Task: estimate the rev-vdW-DF2 result for the reaction Ru(dmpd)2* → Ru(CH3C(CH)CHC(CH2)CH3)(dmpd)* + H* on Ru(10-15) (dmpd: 2,4-dimethylpentadienyl).
Answer: transition-state C–H bond length for the bond being broken 1.39 Å, magnitude of the TS imaginary frequency with the slab atoms held fixed 576 cm⁻¹, Bader charge on the adsorbate in the transition state (net) -1.00 e and ZPE correction to Ea,fwd -0.10 eV

Q: What does LAK on r2SCAN geometries give for an O atom (bonded to 2 In and 2 Zn; 3.16 Å from the defect) at an O vacancy holding one H (charge +1; as H on metal; the missing O was bonded to 1 In and 3 Zn; nearest metals Zn at 1.8 Å, In at 2.1 Å, Zn at 2.4 Å, Zn at 2.4 Å and In at 3.6 Å) in amorphous In-Ga-Zn-O (In:Ga:Zn = 5:1:6) (remark: such values missed their lab check; a learned potential made the glass)?
A: The ¹⁷O NMR quadrupolar coupling parameter C_Q is 1.92 MHz.

Q: What does LDA give for rutile TiO2 with 1 La for Ti and 1 F for O in 16 formula units (lowest arrangement found, stress-free, space group Cm, the ideal rutile cell's axes a ≤ b, single domain at 0 K and fixed strain) (remark: the same calculation in r2SCAN+rVV10 missed its lab check; the rutile cell is partly reconstructed; the rutile cell can't hold a distortion that may lower it; the cell is polar, so this may be a frozen ferroelectric's response; undoped rutile TiO2 comes out much too soft)?
A: The average static permittivity ⟨εs⟩ is 148, the static dielectric tensor component εaa is 111, the b-axis static k value is 114 and the c-axis static dielectric constant is 221.

Q: What does ωB97X-D3(BJ) give for gaseous CF3COMe (name: 1,1,1-trifluoroacetone)?
A: The r_min(C–H bond) is 1.088 Å, the largest carbon–hydrogen bond length is 1.093 Å, the shortest C–C bond is 1.502 Å, the longest C–C bond distance is 1.555 Å, the bond length r(C-O) is 1.197 Å and the r_min(C–F bond) is 1.325 Å.

Q: What does ωB97M-V/SMD//B3LYP-D4 give for the aqueous cleavage of the Sn-O bond of Sn(CH3)(OH)2-OSn(OH)2CH3 (a cluster model of a tin-oxo resist) by OH⁻ (3 further explicit waters, etchant at 1 mol/L, hydrolysis) (remark: this method missed its lab check; rough, as its top isn't a saddle; the metal has fewer neighbors than in many solids, so may react far more easily than its film; the metal may hold too few waters; ωB97M-V's barriers on metals are below measured ones; forms with a further bridge, which can be much lower, were left out)?
A: The gas-phase electronic term ΔE‡_gas of the Gibbs energy of activation at 25 °C is 35.4 kJ/mol, the continuum solvation component of the Gibbs free energy barrier at 25 °C is 6.5 kJ/mol, the zero-point correction to the Gibbs free energy barrier at 25 °C is -6.7 kJ/mol, the ΔH‡_thermal (25 °C, excl. ZPE) is 0.4 kJ/mol and the activation entropy term −TΔS‡ at 25 °C is -2.1 kJ/mol.

Q: What does rev-vdW-DF2 give for a RuCl adsorbate on Al-terminated RuAl(100) bearing 5.6 C atoms nm⁻² (1.07 nm² cell) (remark: the surface itself rearranges; the layer rearranges into a higher form than its reference, and a lower one may exist)?
A: The shortest Ru–Al bond length between adsorbate and surface is 2.56 Å, the shortest ruthenium-ruthenium bond from adsorbate to surface is 2.80 Å, the shortest Cl–Al bond length between adsorbate and surface is 2.40 Å and the length of the Ru–Cl bond in the adsorbed state is 2.45 Å.

Q: What does harmonic transition-state theory on rev-vdW-DF2 give for the reaction Ta(Cp)* → Ta(cyclo[CCHCHCHCH])* + H* on N-terminated ε-TaN(10-11) (remark: this method missed its lab check on barriers)?
A: The log10(kf/s⁻¹) at 200 °C is 7.0, the log10(kf/s⁻¹) at 300 °C is 8.0, the log10(kf/s⁻¹) at 400 °C is 8.7 and the log10(k_rev/s⁻¹) at 300 °C, per site at unit coverages is 4.2.

Task: estimate the HSE06 on r2SCAN+rVV10 geometries result for Pca2₁ ZrO2 with 6.25% Gd on cation sites, compensated by vacancies on 1.56% of O sites ((111) film at -2% biaxial strain, one quasi-random Zr30Gd2O63 cell) (remark: not checked against measurements; the polar phase is strongly distorted; 4f levels left out).
Answer: calculated Eg (counting any defect levels) 5.34 eV

Q: What does scalar-relativistic r2SCAN give for an isolated neutral I–Tl atom pair (lowest electronic state found, the interaction energy over the bare nuclei's repulsion) (remark: not checked against measurements; lacks spin-orbit coupling, which matters here)?
A: The screening function at an interatomic distance of 1.2 Å is 0.00300, the screening function at an interatomic distance of 1.3 Å is 0.00213, the screening function at an interatomic distance of 1.4 Å is 0.00152, the screening function at an interatomic distance of 1.5 Å is 0.00108, the screening function at an interatomic distance of 1.6 Å is 0.000761 and the screening function at an interatomic distance of 1.8 Å is 0.000348.

Task: estimate the r2SCAN result for C replacing O, plus added F, near the interface of an amorphous Al2O3 layer on amorphous InGaZnO4 (6.3 Å into the amorphous InGaZnO4 from interface 2) (remark: one site in one model; shallow levels aren't counted; includes a wider rearrangement of the stack).
Answer: stable charge state at the a-InGaZnO4 VBM 4 e and charge state of lowest formation energy at the conduction band minimum of amorphous InGaZnO4 3 e

Task: estimate the transition-state theory on rev-vdW-DF2//r2SCAN+rVV10 result for the reaction N-H* + MoO2Cl2 → N-MoO2Cl* + HCl at a full inhibitor layer of phenol (bound by phenol → C6H5O* + H*; 1.7 per nm²), less one molecule per cell, on NH2/NH-terminated amorphous Si3N4 (4.3 NH2/nm², 4.3 NH/nm²) (1.16 nm² cell, gas at 10 Pa) (remark: not checked against measurements; its edge-sharing tetrahedra may be unusually reactive; one patch of a glass that a learned potential made; the slab has a lower form; with estimated vibrations).
Answer: log10 of the site-normalized net reaction rate in s⁻¹ at 250 °C, with competing channels neglected 1.6, log10 of the site-normalized net reaction rate in s⁻¹ at 400 °C, with competing channels neglected 0.9 and log10 of the site-normalized net reaction rate in s⁻¹ at 550 °C, with competing channels neglected 0.5

Q: What does PBE0-D3(BJ)//ωB97X-D3(BJ) give for the gas-phase dissociative ionization e⁻ + Si(NMe2)2(OH) → Si(NMe2)(OH) + NMe2⁺ + 2 e⁻ (remark: not checked against measurements; a ground state's spin is unsure; the ion is taken intact, though it has a lower isomer)?
A: The thermochemical threshold Eth(0 K) is 10.59 eV.

Q: What does scalar-relativistic Hartree-Fock give for an isolated neutral Pd–Hf atom pair (lowest electronic state found, relative to the separate atoms) (remark: not checked against measurements)?
A: The pair interaction energy at an interatomic distance of 0.35 Å is 10956.6 eV, the pair interaction energy at an interatomic distance of 0.4 Å is 7483.5 eV, the pair interaction energy at an interatomic distance of 0.45 Å is 5189.2 eV, the pair interaction energy at an interatomic distance of 0.5 Å is 3641.7 eV, the pair interaction energy at an interatomic distance of 0.6 Å is 1936.9 eV and the pair interaction energy at an interatomic distance of 0.7 Å is 1100.4 eV.

Q: What does RPBE//rev-vdW-DF2 give for oxygen-assisted abstraction Rh(CH2CHCH2)3* + O* → Rh(CH2CHCH2)2* + CH2CHCH2O* on Rh(111) precovered with 10.2 O per nm² (1.57 nm² cell) (remark: only an estimate, as no saddle converged; the clean surface's cell may differ in width; the clean surface's value is doubtful; it binds differently on the clean surface)?
A: The transition-state destabilisation relative to the clean surface, both energies referenced to the gas (positive = less stable) is 2.00 eV.

Task: estimate the B2GP-PLYP-D3(BJ)//ωB97X-D3(BJ) result for gaseous HN3 (name: hydrazoic acid) (remark: not checked against measurements; the ion is at best metastable).
Answer: VDE (anion) 1.10 eV

Task: estimate the DD-r2SCAN result for the divacancy in cubic diamond (carbon) (in its lowest form at each charge).
Answer: relaxation volume in charge state -2 with the Fermi level at the valence band maximum -0.1 Å^3, relaxation volume (charge state -2, electron reservoir at the CBM) -1.8 Å^3, linear strain dependence of the formation energy under in-plane biaxial tension on (001), defect charge -2, Fermi level pinned at the valence band edge 4 meV/%, lowest slope of formation energy vs. tensile strain among defect orientations, uniaxial stress along [110], charge -2, Fermi level at the valence band maximum -9 meV/% and max ∂E_form/∂ε for [110] uniaxial stress, tension positive, maximum taken over orientations, charge state q = -2, εF = VBM 13 meV/%